First-principles data

| crystal | space group | method | bulk modulus B [GPa] |
|---|---|---|---|
| cubic ordered Mg₂Sn₀.₅Si₀.₅O₄ | F-43m | GGA-PBEsol | 160 |
| Ge6S3Se2Te | P3m1 | PET-OMat-S (machine-learned potential) | 35 |